Simulation summary

[LDA] ZnO (F-43m): energy relative to the wurtzite structure = 5.16 meV/atom